DFT results

- Pb2MgS3 [P-3m1]: PET-OMat-S (machine-learned potential) lowest optical phonon frequency at Γ (imaginary shown as negative) 51.67 cm-1, isotropic average of the lattice thermal conductivity tensor at 300 K 1.296 W/(m K), κL perpendicular to c at 300 K 1.208 W/(m K), c-axis lattice thermal conductivity at 300 K 1.472 W/(m K), mean phonon thermal conductivity κph at 300 K, excluding phonon-isotope scattering 1.298 W/(m K)